α-cristobalite SiO2(101) with 4.9 single silanols per nm², reaction O-V(NEtMe)3* → O-VH(NEtMe)2* + MeN=CHMe (β-hydride elimination; following O-H* + V(NEtMe)4 → O-V(NEtMe)3* + HNEtMe; the grafted V is bonded to one O of the surface), 1.63 nm² cell; transition-state theory on RPBE//r²SCAN+rVV10 (remark: not checked against measurements); log10 of the rate coefficient for crossing the barrier, in s⁻¹, at 100 °C: -11.9; log10 of the rate coefficient for crossing the barrier, in s⁻¹, at 200 °C: -6.8; log10 of the rate coefficient for crossing the barrier, in s⁻¹, at 300 °C: -3.4; log10 of the rate coefficient for crossing the barrier, in s⁻¹, at 400 °C: -1.1